Simulation summary

| Compound | Case | Functional | Remark | Result |
|---|---|---|---|---|
| polar Pca2₁ phase of ZrO₂ with 6.25 cat.% Ca and compensating vacancies on 3.12% of O sites | (001) growth plane, +2% biaxial strain, disorder represented by a single quasi-random Zr₃₀Ca₂O₆₂ supercell | r2SCAN+rVV10 | the polar phase is strongly distorted | unit-cell volume per cation site 35.08 Å3; d_polar, anion average, referenced to fluorite sites 0.178 angstrom; mean in-plane stress (tensile positive) 7.7 GPa |
| polar orthorhombic (Pca21) HfO₂ with La on 6.25% of the cation sites and Nb on 6.25% of the cation sites | ε = -2% (biaxial), (001) film, Hf₂₈La₂Nb₂O₆₄ SQS supercell, uniform P reversal, spacer and polar layers trading places | r2SCAN+rVV10 | - | volume per cation site at the transition state 32.86 Å3; calculated band gap (at the transition state) 3.5 eV |
| wurtzite GaN with Mg on 8.33% of the cation sites and Hf on 8.33% of the cation sites | (0001) film at +2% biaxial strain, one quasi-random Ga40Mg4Hf4N48 cell, lowest unconstrained path found for polarization reversal in 48 formula units | r2SCAN+rVV10 | - | volume per cation site at the transition state 24.35 Å3; lattice parameter ratio c/a of the transition-state structure 1.575; calculated band gap (at the transition state) 1.9 eV |
| polar orthorhombic (Pca21) Hf0.5Zr0.5O2 with Ti on 12.5% of the cation sites | (001) film at 0% biaxial strain, one quasi-random Hf14Zr14Ti4O64 cell, uniform polarization reversal with the polar and spacer layers swapping roles | r2SCAN+rVV10 | - | volume per cation site at the transition state 33.05 Å3; calculated band gap (at the transition state) 3.5 eV |
| polar orthorhombic (Pca21) Hf₀.₅Zr₀.₅O₂ with La on 3.12% of the cation sites and P on 3.12% of the cation sites | stress-free, single Hf₁₅Zr₁₅LaPO₆₄ special quasirandom structure, lowest-barrier path found without constraints for polarization reversal in 32 formula units | r2SCAN+rVV10 | - | volume per cation site at the transition state 33.93 Å3; calculated band gap (at the transition state) 4.3 eV |
| polar orthorhombic (Pca21) Hf0.5Zr0.5O2 with Sr on 3.12% of the cation sites and compensating vacancies on 1.56% of the O sites | (001) film at -3% biaxial strain, one quasi-random Zr16Hf15SrO63 cell, uniform polarization reversal through the tetragonal structure | r2SCAN+rVV10 | - | volume per cation site at the transition state 32.39 Å3; calculated band gap (at the transition state) 4.2 eV |
| wurtzite-type Al₀.₇₅Sc₀.₂₅N containing Hf at 6.25% of cation sites and charge-balancing cation vacancies at 2.08% of cation sites | (0001)-oriented film at -1% biaxial strain, single Al₃₂Sc₁₂Hf₃N₄₈ special quasirandom structure, lowest unconstrained polarization-switching path found for 48 formula units | r2SCAN+rVV10 | - | volume per cation site at the transition state 22.69 Å3; lattice parameter ratio c/a of the transition-state structure 1.539; calculated band gap (at the transition state) 2.7 eV |
| Ta/N co-substituted polar orthorhombic ZrO₂, Ta at 6.25% of the cation sublattice and N at 3.12% of the anion sublattice | stress-free, one SQS (Zr₃₀Ta₂O₆₂N₂), homogeneous switching, polar layers become spacers and spacers become polar | r2SCAN+rVV10 | the band's highest image may be no saddle; another path to the same state is lower | volume per cation site at the transition state 36.50 Å3; calculated band gap (at the transition state) 4.2 eV |
| ZrO₂, polar orthorhombic Pca21 structure, O sublattice 1.56% vacant with no charge compensation | (001) film, biaxial strain of +2%, Zr₃₂O₆₃ cell, homogeneous reversal via Pbcm in which oxygen passes through the cation planes | r2SCAN+rVV10 | - | volume per cation site at the transition state 33.41 Å3; calculated band gap (at the transition state) 1.7 eV |
| polar Pca2₁ phase of HfO₂ with 6.25 cat.% Sc and compensating vacancies on 1.56% of O sites | uniform cation-plane-crossing switching path through Pbcm (oxygen crosses), (001) film, ε_biax = 0%, one quasirandom Hf₃₀Sc₂O₆₃ cell | r2SCAN+rVV10 | - | volume per cation site at the transition state 32.47 Å3; calculated band gap (at the transition state) 3.8 eV |
| wurtzite Al₀.₇₅Sc₀.₂₅N in which Be replaces 2.08% of the cations and O replaces 2.08% of the anions | zero stress, one Al₃₅Sc₁₂BeN₄₇O SQS supercell, coherent switching path through the planar layered-hexagonal structure | r2SCAN+rVV10 | - | volume per cation site at the transition state 21.24 Å3; lattice parameter ratio c/a of the transition-state structure 1.287; calculated band gap (at the transition state) 2.3 eV |
| Ca-substituted wurtzite ZnS (25% cation-site substitution) | zero stress, one Zn₃₆Ca₁₂S₄₈ SQS supercell, coherent switching path through the planar layered-hexagonal structure | r2SCAN+rVV10 | - | volume per cation site at the transition state 42.38 Å3; lattice parameter ratio c/a of the transition-state structure 1.382; calculated band gap (at the transition state) 2.2 eV |